Simulation summary

Formula, Case, Theory, Remark, "Infrared intensity (per cell, field normal to the surface) [km/mol]"
Q³ α-cristobalite SiO₂(101) surface (4.9 SiOH nm⁻²), "band of the Si-O stretch of OH bonded to Si (mixed with the bend of OH bonded to Si; motion of the slab's own bonds; 5 modes per cell) at the reacting site before the step O-H* + Hf(OEt)4 → O-Hf(OEt)3* + EtOH, 1.6 nm² surface cell", rev-vdW-DF2, not checked against measurements, 320